DFT results

ScInN2, (11-20)-oriented film, roughly 8 Å in thickness, corresponding to a {110} face of the cubic parent; DFT-HSE06; calculated E_g: 0.9 eV